{"formula": "α-cristobalite SiO2(101) slab bearing 4.9 single silanols (≡Si-OH) per square nanometer of surface", "case": "band of the O-H stretch of OH bonded to Hf and Si (one mode per cell) at the reacting site after the step O-H* + Hf(OiPr)4 → O-Hf(OiPr)3* + iPrOH, slab model with a cell area of 1.6 nm²", "xc": "PBEsol", "remark": "not checked against measurements; another conformer than in r2SCAN+rVV10; the product may have lower forms", "infrared band strength per cell for out-of-plane polarisation [km/mol]": 68}
{"formula": "amorphous InGaZnO4 with 6.9 OH per nm²", "case": "band of the Ga-O stretch of OH bonded to Ga (one mode per cell) at the reacting site before the step O-SiH3* + H2O → O-SiH2(OH)* + H2 (earlier: SiH3(NiPr2) binds at O-H and loses NiPr2 as HNiPr2), 1.2 nm² cell", "xc": "PBEsol", "remark": "not checked against measurements; one small patch, and a learned potential made the glass", "infrared band strength per cell for out-of-plane polarisation [km/mol]": 9.4}
{"formula": "(110)-oriented silicon with hydrogen surface termination outside the reaction site", "case": "band of the antisymmetric deformation of SiH3 bonded to Si (mixed with the antisymmetric deformation of SiH3 bonded to Ge; 2 modes per cell) at the reacting site after the step Si2H6(g) → SiH3* + SiH3* (at two bonded surface atoms (bare Si and bare Ge)), slab model with a cell area of 1.3 nm²", "xc": "r²SCAN+rVV10", "remark": "not checked against measurements; the product may have lower forms", "infrared band strength per cell for out-of-plane polarisation [km/mol]": 0.4}
{"formula": "β-Si3N4(0001) surface terminated with 6.0 NH2 and 6.0 NH per nm²", "case": "band of the rock of CH3 bonded to C (mixed with the rock of CH3 bonded to N; the higher in wavenumber of 2 such; one mode per cell) at the reacting site after the step N-H* + Hf(NEtMe)4 → N-Hf(NEtMe)3* + HNEtMe, slab model with a cell area of 1.5 nm²", "xc": "rev-vdW-DF2", "remark": "not checked against measurements; the product may have lower forms", "infrared band strength per cell for out-of-plane polarisation [km/mol]": 0.0}
{"formula": "Ir(111), with a quarter layer of O in fcc hollows (2×2)", "case": "band of the C-H stretch of CH bonded to two C and Ir (the lower in wavenumber of 2 such; one mode per cell) at the reacting site after the step RuCp2 → Ru(C5H5)* + C5H5*, slab model with a cell area of 1.0 nm²", "xc": "r²SCAN+rVV10", "remark": "not checked against measurements; the product may have lower forms", "infrared band strength per cell for out-of-plane polarisation [km/mol]": 0.4}
{"formula": "hydroxylated (1-102) face of α-Al2O3 with 4.1 singly coordinated and 4.1 multiply coordinated OH groups per nm²", "case": "band of the bend of OH bonded to three Al (the 2nd highest in wavenumber of 4 such; one mode per cell) at the reacting site after the step O-H* + HfCl4 → O-HfCl3* + HCl, slab model with a cell area of 1.2 nm²", "xc": "rev-vdW-DF2", "remark": "not checked against measurements; the product may have lower forms", "infrared band strength per cell for out-of-plane polarisation [km/mol]": 6.3}
{"formula": "hydroxylated monoclinic HfO2(-111) slab carrying 2.3 bridging and 2.3 terminal OH groups per square nanometer", "case": "band of the antisymmetric Mo-O stretch of O bonded to Hf and Mo (2 modes per cell) at the reacting site before the step O-MoO2Cl* + H2O → O-MoO2(OH)* + HCl (earlier: MoO2Cl2 binds at O-H and loses Cl as HCl), slab model with a cell area of 1.3 nm²", "xc": "r²SCAN+rVV10", "remark": "not checked against measurements", "infrared band strength per cell for out-of-plane polarisation [km/mol]": 22}
{"formula": "GaN(10-10), with one NH2 on each top Ga and one H on each top N", "case": "band of the wag of NH2 bonded to Ga (one mode per cell) at the reacting site after the step N-H* + SiMe3(NMe2) → N-SiMe3* + HNMe2, 1.0 nm² cell", "xc": "PBEsol", "remark": "not checked against measurements; another conformer than in r2SCAN+rVV10; the product may have lower forms", "infrared band strength per cell for out-of-plane polarisation [km/mol]": 2.0}
{"formula": "Ru(0001) with hcp-site O at one-quarter-monolayer coverage in a (2×2) arrangement", "case": "band of the symmetric Ti-O stretch of O bonded to three Ru and Ti (mixed with the Ru-O stretch of O bonded to three Ru and Ti; one mode per cell) at the reacting site after the step Ti(NMe2)4 → Ti(NMe2)3* + NMe2*, slab model with a cell area of 1.0 nm²", "xc": "r²SCAN+rVV10", "remark": "not checked against measurements; the product may have lower forms", "infrared band strength per cell for out-of-plane polarisation [km/mol]": 30}
{"formula": "θ_O = 0.5 ML on Mo(110), threefold hollow sites, (2×1)", "case": "band of the Mo-O stretch of OH bonded to three Mo (one mode per cell) at the reacting site after the step H2O → OH* + H* (H2O dissociates at a bond to H), slab model with a cell area of 1.1 nm²", "xc": "r²SCAN+rVV10", "remark": "not checked against measurements; the product may have lower forms", "infrared band strength per cell for out-of-plane polarisation [km/mol]": 1.5}
{"formula": "GaAs(110) slab with a single H adsorbed on every top-layer As and a single OH on every top-layer Ga", "case": "band of the Ga-O stretch of OH bonded to Ga (6 modes per cell), slab model with a cell area of 1.4 nm²", "xc": "PBEsol", "remark": "not checked against measurements", "infrared band strength per cell for out-of-plane polarisation [km/mol]": 94}
{"formula": "bare TiN(100)", "case": "band of the Mo-O stretch of O bonded to Mo and Ti (mixed with the Ti-O stretch of O bonded to Mo and Ti; the lower in wavenumber of 2 such; one mode per cell) at the reacting site after the step MoO2Cl2 → MoO2Cl* + Cl*, 1.2 nm² cell", "xc": "r²SCAN+rVV10", "remark": "not checked against measurements; the product may have lower forms", "infrared band strength per cell for out-of-plane polarisation [km/mol]": 13}
{"formula": "Ge(100)-(2×1) with 0.5 ML SH and 0.5 ML H (one of each on every dimer, SH all on one side of the row)", "case": "band of the Ge-S stretch of SH bonded to Ge (one mode per cell) at the reacting site after the step S-H* + MoO2Cl2 → S-MoO2Cl* + HCl, slab model with a cell area of 1.3 nm²", "xc": "PBEsol", "remark": "not checked against measurements; the product may have lower forms; rough, from few k-points", "in-plane infrared intensity Ix + Iy per cell [km/mol]": 22}
{"formula": "hydroxylated (-111) face of monoclinic-phase ZrO2 with bridge-bonded OH at an areal density of 4.5 nm⁻²", "case": "band of the symmetric Hf-O stretch of O bonded to Hf and Zr (mixed with the Zr-O stretch of O bonded to Hf and Zr; antisymmetric Zr-O stretch of O bonded to Hf and three Zr; one mode per cell) at the reacting site after the step O-H* + O-HfCl3* → (O)2HfCl2* + HCl (earlier: HfCl4 binds at O-H and loses Cl as HCl), slab model with a cell area of 1.3 nm²", "xc": "r²SCAN+rVV10", "remark": "not checked against measurements; the product may have lower forms", "infrared band strength per cell for out-of-plane polarisation [km/mol]": 5.5}
{"formula": "clean (110) surface of copper", "case": "band of the antisymmetric N-C stretch of CH3 bonded to N (mixed with the rock of CH3 bonded to N; one mode per cell) at the reacting site after the step SiMe3(NMe2) → SiMe3* + NMe2*, slab model with a cell area of 1.1 nm²", "xc": "r²SCAN+rVV10", "remark": "not checked against measurements; the product may have lower forms", "infrared band strength per cell for out-of-plane polarisation [km/mol]": 0.0}